Computed values

EuMn<sub>2</sub>GeN (Cmcm), 151Eu Mössbauer spectrum | DFT-r2SCAN | δ(Eu) relative to EuF<sub>3</sub> -7.0 mm/s